Simulation summary

Formula; Case; Method; Remark; log10[k(250 °C)/s⁻¹] for the adsorbed precursor state reacting
amorphous HfO2 with 6.7 OH/nm²; "reaction Hf(NMe2)4 → HfC8H24N4(H)* (in which the surface's O-H bond parts, with what it took from the surface in brackets; Hf(NMe2)4 = tetrakis(dimethylamido)hafnium) at a full inhibitor layer of (dimethylamino)dimethyl(3,3,3-trifluoropropyl)silane (bound by SiMe2(C2H4CF3)(NMe2) + H* → SiC5H10F3* + C2H7N; 1.7 per nm²), less one molecule per cell,, 1.19 nm² supercell, gas pressure 10 Pa"; transition-state theory on ωB97M-V//r²SCAN+rVV10; "not checked against measurements; one patch of a glass that a learned potential made; with estimated vibrations"; 7.3